Simulation summary

compound, symmetry, functional, main peak of electron energy loss by TDDFT [eV]
RbK3S6, Cm, time-dependent LDA, 20.7
MgS2, Pnnm, time-dependent LDA, 18.9
RaMgCl4, #88, time-dependent LDA, 22.0
Pt2B, #194, time-dependent LDA, 31.6
Cs2LiRhCl6, #225, time-dependent LDA, 23.2
Li4Ba2AlP, #25, time-dependent LDA, 10.3
Os2B3, P63/mmc, time-dependent LDA, 29.1
LiBe2AlS4, #82, time-dependent LDA, 19.4
Ta4MoC5, #87, time-dependent LDA, 26.3
Rb2GeCl6, #225, time-dependent LDA, 22.7
CsPCl6, #166, time-dependent LDA, 22.6
Mo2Ir2C, R-3m, time-dependent r2SCAN, 28.9
AlSbO4, #65, time-dependent r2SCAN, 24.8
Mo2ReAlB2, #119, time-dependent LDA, 24.9
W4Tc, #87, time-dependent LDA, 25.5
Ba3Al4Si, P63mc, time-dependent r2SCAN, 11.5
LiAlCl4, #82, time-dependent LDA, 19.3
BC2N, #160, time-dependent r2SCAN, 33.1
LaAl3S6, #146, time-dependent LDA, 18.3
RuAl2, Fddd, time-dependent LDA, 19.7
NiAs-type MgS, -, time-dependent LDA, 18.0
Re4RuAl2, #139, time-dependent r2SCAN, 26.3
Cs2NaAlCl6, Fm-3m, time-dependent LDA, 21.8
InS, #58, time-dependent LDA, 14.7